Computed values

According to r2SCAN, CsGaTe2 (C2/c) has a volume of 42 Å³/atom.
At the r2SCAN level, monoclinic ThCN (C2/m) shows a density of 8.42 g/cm³, an energy above competing phases of 32 meV/atom and a cohesive energy of 7.24 eV/atom.
According to r2SCAN, rhombohedral Ni2Cu4Zn5Ga2 (R-3m) has a volume of 13 Å³/atom.
At the r2SCAN+rVV10 level, monoclinic Li29MgZnO(CN2)15(NH2) (Cm) shows a calculated band gap of 3.4 eV.